Simulation summary

r2SCAN with HSE06's shift predicts that amorphous Ge20Te65S15 (remark: a learned potential made the glass; this method failed a lab check: Tauc gap, between like materials) has a calculated Tauc gap of 0.799 eV.
r2SCAN with HSE06's shift predicts that amorphous Y62Hf16La13Si9 oxide (remark: a learned potential made the glass) has a calculated Tauc gap of 5.533 eV and a real part of the refractive index at 633 nm of 1.967.
r2SCAN with HSE06's shift gives amorphous Al77Si13Ca10 oxide (remark: a learned potential made the glass) a calculated Tauc gap of 5.728 eV and a real part of the refractive index at 633 nm of 1.650.
r2SCAN with HSE06's shift predicts that amorphous Si30Ge20Se31Te19 (remark: a learned potential made the glass; this method failed a lab check: Tauc gap, between like materials) has a calculated Tauc gap of 1.244 eV.
r2SCAN with HSE06's shift gives amorphous Bi₂O₃–TeO₂ (46 mol% Bi₂O₃, 54 mol% TeO₂) (remark: a learned potential made the glass) a calculated Tauc gap of 3.381 eV and a real part of the refractive index at 633 nm of 2.267.
r2SCAN with HSE06's shift gives amorphous La₂O₃–Al₂O₃–HfO₂ (35.8 mol% La₂O₃, 30.8 mol% Al₂O₃, 33.3 mol% HfO₂) (remark: a learned potential made the glass) a calculated Tauc gap of 5.593 eV and a real part of the refractive index at 633 nm of 1.928.
r2SCAN with HSE06's shift predicts that amorphous As₁₅Sb₆Se₁₇S₆₂ (at.%) (remark: a learned potential made the glass; this method failed a lab check: Tauc gap, between like materials) has a calculated Tauc gap of 1.794 eV.
r2SCAN with HSE06's shift gives amorphous Ge₂₅Si₃₉S₃₆ (at.%) (remark: a learned potential made the glass; this method failed a lab check: Tauc gap, between like materials) a calculated Tauc gap of 1.330 eV.
r2SCAN with HSE06's shift gives amorphous Si₂₇As₁₉Te₃₁Se₂₃ (at.%) (remark: a learned potential made the glass; this method failed a lab check: Tauc gap, between like materials) a calculated Tauc gap of 1.270 eV.
r2SCAN with HSE06's shift gives amorphous Sn₇As₂₅Se₆₈ (at.%) (remark: a learned potential made the glass; this method failed a lab check: Tauc gap, between like materials) a calculated Tauc gap of 1.503 eV.
r2SCAN with HSE06's shift gives amorphous Si75Al13Y12 oxynitride with 37% N (remark: a learned potential made the glass) a calculated Tauc gap of 5.037 eV and a real part of the refractive index at 633 nm of 1.786.
r2SCAN with HSE06's shift gives amorphous As₂₁Sb₂₉Te₁₈Se₃₂ (at.%) (remark: a learned potential made the glass; this method failed a lab check: Tauc gap, between like materials) a calculated Tauc gap of 0.923 eV.
r2SCAN with HSE06's shift predicts that amorphous Ta₂O₅–HfO₂–Y₂O₃ (32.6 mol% Ta₂O₅, 48.5 mol% HfO₂, 18.9 mol% Y₂O₃) (remark: a learned potential made the glass) has a calculated Tauc gap of 5.006 eV and a real part of the refractive index at 633 nm of 2.071.
r2SCAN with HSE06's shift gives amorphous Nb₂O₅–Ta₂O₅–TeO₂ (8.3 mol% Nb₂O₅, 2.8 mol% Ta₂O₅, 88.9 mol% TeO₂) (remark: a learned potential made the glass) a calculated Tauc gap of 3.419 eV and a real part of the refractive index at 633 nm of 2.213.
r2SCAN with HSE06's shift predicts that amorphous Al₂O₃–HfO₂ (62.6 mol% Al₂O₃, 37.4 mol% HfO₂) (remark: a learned potential made the glass) has a calculated Tauc gap of 5.951 eV and a real part of the refractive index at 633 nm of 1.802.
r2SCAN with HSE06's shift gives amorphous Ta₂O₅–BaO–ZrO₂ (37 mol% Ta₂O₅, 42.5 mol% BaO, 20.5 mol% ZrO₂) (remark: a learned potential made the glass) a calculated Tauc gap of 5.032 eV and a real part of the refractive index at 633 nm of 1.985.